{"formula": "Mg2Ir5BeB2", "sg": "P4/mbm", "case": "r2SCAN structure", "xc": "r2SCAN with spin–orbit coupling + Boltzmann transport with a constant mean free path", "remark": "the same calculation in r2SCAN missed its lab check; may not be converged; so anisotropic that a polycrystal's value can lie far from the mean", "ordinary Hall coefficient for B ∥ a and ω_cτ ≪ 1 at 295 K (R_H < 0 for electrons) [×10⁻¹⁰ m³/C]": 2.64, "initial slope dρ_H/dB of the ordinary Hall resistivity at 295 K for B ∥ c (negative if electron-like) [×10⁻¹⁰ m³/C]": 2.93, "ordinary Hall effect (OHE) coefficient averaged over orientations at 295 K (weak field, negative for electrons) [×10⁻¹⁰ m³/C]": 2.73}
{"formula": "B19′ ZrCu martensite", "case": "r2SCAN-relaxed structure, a < b < c", "xc": "r2SCAN with spin–orbit coupling + Boltzmann transport with a constant mean free path", "remark": "the same calculation in r2SCAN missed its lab check; the lattice has imaginary phonons at 295 K in one or more functionals; the mean Hall coefficient's sign depends on the scattering that is assumed", "ordinary Hall effect (OHE) coefficient averaged over orientations at 295 K (weak field, negative for electrons) [×10⁻¹⁰ m³/C]": 0.162}